Computed values

Crystal, Symmetry, Case, Theory, Remark, Result
wurtzite ZnO, P63mc, "Co on Zn's site, neutral, 3 unpaired electrons, averaged over directions", r²SCAN + T-matrix and Boltzmann transport, this method missed its lab check; leaves out scattering by the defect's spin or reorientation; the change in the bonds probably reaches beyond the atoms calculated, lattice thermal conductivity at 300 K (1e17 defects/cm³) 48.1 W/(m K); lattice thermal conductivity at 300 K (1e18 defects/cm³) 48.1 W/(m K); lattice thermal conductivity at 300 K (1e19 defects/cm³) 48.1 W/(m K); lattice thermal conductivity at 300 K (1e20 defects/cm³) 47.7 W/(m K); lattice thermal conductivity at 300 K (1e21 defects/cm³) 44.4 W/(m K)
3C-SiC, F-43m, "Au on C's site, charge +1, no free-carrier scattering", HSE06 (partly with r²SCAN force constants) + T-matrix and Boltzmann transport, "the same calculation in r2SCAN missed its lab check on dopants that give free carriers; the defect's scattering is probably a little low; rough, as it's largely extrapolated to long waves; rough, as its electronic state depends on the k-points; the force constants are rough", lattice thermal conductivity at 300 K (1e21 defects/cm³) 35.5 W/(m K)
bixbyite indium(III) oxide, -, "oxygen-site nitrogen (N(O)), charge state -1, free-carrier scattering neglected", HSE06 (partly with r²SCAN force constants) + T-matrix and Boltzmann transport, the same calculation in r2SCAN missed its lab check on dopants that give free carriers; the defect's scattering is probably a little low, lattice thermal conductivity at 300 K (1e17 defects/cm³) 12.8 W/(m K); lattice thermal conductivity at 300 K (1e18 defects/cm³) 12.8 W/(m K); lattice thermal conductivity at 300 K (1e19 defects/cm³) 12.7 W/(m K); lattice thermal conductivity at 300 K (1e20 defects/cm³) 12.5 W/(m K); lattice thermal conductivity at 300 K (1e21 defects/cm³) 11.2 W/(m K)
zinc-blende ZnSe, -, "selenium-site nitrogen (N(Se)), q = -1, defect density 1×10²⁰ cm⁻³, without phonon-carrier scattering", PBEsol (partly with r²SCAN force constants) + T-matrix and Boltzmann transport, the same calculation in r2SCAN missed its lab check on dopants that give free carriers; the defect's scattering is probably a little low, lattice thermal conductivity at 300 K (free paths limited by boundaries to 20 nm) 3.24 W/(m K); lattice thermal conductivity at 300 K (free paths limited by boundaries to 100 nm) 6.23 W/(m K); lattice thermal conductivity at 300 K (free paths limited by boundaries to 1000 nm) 11.0 W/(m K)
indium gallium zinc oxide (ZnInGaO4), R3m, "aluminum interstitial (Al(i)), orientationally averaged, ordered configuration, 1×10²⁰ cm⁻³ defects in the +3 charge state, without scattering by free carriers", HSE06 (partly with r²SCAN force constants) + T-matrix and Boltzmann transport, "the same calculation in r2SCAN missed its lab check on dopants that give free carriers; the defect's scattering is probably a little low; the real, disordered material conducts heat much less well", "lattice thermal conductivity at 300 K (with only the defect's force-constant change, as if it had no mass) 15.0 W/(m K)"
wurtzite GaN, P63mc, "Cu on Ga's site, neutral, 2 unpaired electrons, 1e20 defects/cm³", HSE06 (partly with r²SCAN force constants) + T-matrix and Boltzmann transport, "the same calculation in r2SCAN missed its lab check; leaves out scattering by the defect's spin or reorientation; rough, as its electronic state depends on the k-points", lattice thermal conductivity at 300 K (perpendicular to c) 109 W/(m K); lattice thermal conductivity at 300 K (along c) 107 W/(m K)